Simulation summary

Al3Ni2 (P-3m1), Cr in solid solution, Δμ_i ≤ 0 and vacancy E_f ≥ 0 as the only bounds on the rich limits, no limits from other compounds
functional: optB86b-vdW on r²SCAN geometries
remark: the same calculation in r2SCAN missed its lab check; this route is in doubt
equilibrium activation energy of diffusion by Ni vacancies, from its most stable site (Ni-rich): 5.46 eV
equilibrium activation energy of diffusion by Al vacancies, from its most stable site (Ni-rich): 2.48 eV
equilibrium activation energy of diffusion by Ni vacancies, from its most stable site (Al-rich): 2.43 eV
equilibrium activation energy of diffusion by Al vacancies, from its most stable site (Al-rich): 4.60 eV